Calculated properties

Task: estimate the result of a mean-field microkinetic model on r²SCAN+rVV10//rev-vdW-DF2 (worse than guessing on published processes) for thermal ALD of Ni2Al3 on Al-terminated Ni2Al3(10-11) from NiCp(NO), then AlCl3, then H2 (doses: 10 Pa for 2 s then 100 Pa for 10 s then 100 Pa for 10 s, with 5 s purges) (remark: this model missed its lab check; growth from the precursor alone may be false; the model has no sink for the precursor's carbon, so any that stays limits growth; saturation is unsure, as dense layers rebuild the surface; no growth of Ni2Al3, with solid C favoured; that may be false, as this functional puts deposition too far uphill).
Answer: net Al growth per cycle (300 °C) 0.00 atoms/nm² and net Ni growth per cycle (300 °C) 0.00 atoms/nm²

Q: What does a mean-field microkinetic model on optB88-vdW//rev-vdW-DF2 (worse than guessing on published processes) give for thermal ALD of RuAl on Al/Ru-terminated RuAl(110) from RuCp2, then Al(CH3)3 (doses: 10 Pa for 2 s then 100 Pa for 10 s, with 5 s purges) (remark: this model missed its lab check; the model has no sink for the precursor's carbon, so any that stays limits growth; no growth of RuAl, with solid C favoured; that may be false, as this functional puts deposition too far uphill)?
A: The net Al growth per cycle (400 °C) is 0.00 atoms/nm² and the net Ru growth per cycle (400 °C) is 0.00 atoms/nm².